Simulation summary

| Crystal | Symmetry | Theory | Result | observed |
|---|---|---|---|---|
| orthorhombic CrCl2 (chromium dichloride) | Pnnm | r²SCAN+rVV10 | formation energy per atom -1.45 eV atom⁻¹ | formation enthalpy -395 kJ/mol (298 K) |
| cubic CrNaCs2Cl6 | Fm-3m | r²SCAN+rVV10 | maximum magnetic moment on an individual atom 2.70 μB; net magnetization 0.00 T; energy of the lowest non-ferromagnetic order relative to the ferromagnetic state -1 meV per magnetic atom | - |
| Y3S2 | P-3m1 | DFT (r2SCAN) | ρ 4.55 g/cm3; energy above the convex hull of competing phases 33 meV per atom; N(EF) 0.58 per eV per atom | - |
| orthorhombic Au3K6S2 | Immm | DFT (r2SCAN) | cell volume per atom 31.1 Å^3/atom | - |